Simulation summary

Formula; Space group; Case; Method; Result
LaCu2F6; #12; (1 1 0) surface, 3.7 Å film; HISS; net moment 0.11 μB/atom
La8CuSn2; #2; (0 1 0) surface, 19.3 Å film; SG4; work function 3.06 eV
Ag2CuAsS4; I-4; Au substituting for Ag (site 1 of 2), 1 in 8; sX-LDA; calculated gap between filled and empty levels 1.221 eV
Ba2Sr8Mg; #12; (0 0 1) surface, 8.7 Å film; HSE06; work function 2.68 eV
CsNaTiO3; #63; phosphorus-for-oxygen substitution (6-fold site), 1 in 18; r2SCAN; "net spin moment of the cell 1 μB; largest spin moment on one atom 0.477 μB"
Ba3SrO4; #65; sulfur-for-oxygen substitution (next to 4 Ba and 2 Sr), 6.25% S; HSE06; "calculated widest gap near the Fermi level 3.426 eV; calculated gap between filled and empty levels 3.426 eV"
CsAlH2; #63; -; HSE06; volume 24.1 Å³/atom
SrMg2Rh; #63; (0 0 1) surface, 8.0 Å film; r2SCAN+SOC; density of states within about 0.2 eV of the Fermi level 0.540 states/eV per atom